With PET-OMat-S (machine-learned potential), we obtain for NaLiNb2Se4 [P-3m1] a c44 of 36.04 GPa, a Poisson's ratio (Voigt–Reuss–Hill average) of 0.249, a polycrystalline P-wave velocity of 4.601 km/s, a polycrystalline shear wave velocity of 2.660 km/s and a Debye characteristic temperature from elastic data of 325.4 K.
Calculations on silver(I) dicyanamide (AgC₂N₃) [Cmcm] ([001] axis strained uniaxially by +2%) with DFT (r2SCAN) yield a b of 5.983 Å, a lattice parameter c of 16.42 Å, a crystallographic density D_x of 3.343 g cm⁻³, a ⟨d_NN⟩ of 1.331 Å, a shortest Ag–neighbor distance in the first coordination shell of 2.043 Å and a longest Ag bond length in the first coordination shell of 2.043 Å.